DFT results

Task: estimate the DFT-r2SCAN result for the As_O defect in cadmium oxide (CdO) (space group Fm-3m, no. 225) (x_As = 12.5%).
Answer: a 4.842 Å, average bond length at the dopant site (6 nearest neighbors) 2.543 Å and change in cell volume per atom 8.941 %

Q: What does MACE-MPA-0 (machine-learned potential) give for the (11-20) surface of Ti3MoAl2 (space group P-3m1) (8.9 Å film)?
A: The specific surface energy is 1.85 J/m^2.

Q: What does SCAN+rVV10 give for AsSY (010) (space group Pnma, no. 62) (t_film = 9.4 Å) (remark: doubtful: it includes the strain energy of another functional's geometry)?
A: The specific surface energy is 1.48 J/m^2.

Task: estimate the sX-LDA result for the (010) surface of SrO3 (space group Aea2) (12.9 Å film).
Answer: computed min. direct gap 4.521 eV

Q: What does DFT-HSE06 give for strontium iron nitride (SrFeN2) (space group P2_1/c, no. 14)?
A: The DOS near EF (about ±0.4 eV) is 0.233 states/eV per atom.

Q: What does DFT-r2SCAN give for a (100) film of SrInAlTe4 (about 12 Å thick (on the ordered crystal's own axes))?
A: The ionisation energy is 5.84 eV.

Q: What does N12-SX give for the Te_S defect (next to 2 Hf and 1 Zr) in a sheet of ordered Hf0.75Zr0.25S2 (1 out of 24)?
A: The CBM depth below vacuum is 4.83 eV.

Task: estimate the DFT-r2SCAN result for the Li_Mg defect (site 3 of 3) in ordered Mg0.75Zn0.25O (space group C2/m, no. 12) (1 out of 12).
Answer: a 17.84 Å, lattice parameter b 3.485 Å, unit-cell edge length c 6.007 Å, average bond length at the dopant site (5 nearest neighbors) 2.094 Å and change in cell volume per atom -0.691 %

Q: What does DFT-HSE06 give for ordered Ge1.5Si15.5Ga (space group Fmm2, no. 42) (two widely spaced dopants) (remark: doubtful: it includes the strain energy of another functional's geometry)?
A: The defect pairing energy (negative when pairing is favourable) is -0.042 eV.

Task: estimate the DFT-r2SCAN result for Ca4GeS5 (100) (space group I4, no. 79) (t_film = 8.9 Å).
Answer: ionisation energy 4.44 eV

Task: estimate the DFT-HSE06 result for AuCuSe3Te (space group P2_1/m, no. 11).
Answer: computed largest gap near EF 0.340 eV and computed energy gap between occupied and unoccupied states 0.340 eV

Q: What does DFT-r2SCAN give for Pd substituting for Pt (next to 6 Al and 3 Zr) in ZrPtAl (space group P-62c) (1 in 12)?
A: The a is 7.095 Å, the unit-cell edge length c is 7.318 Å, the average bond length at the dopant site (9 nearest neighbors) is 2.685 Å and the change in cell volume per atom is -0.044 %.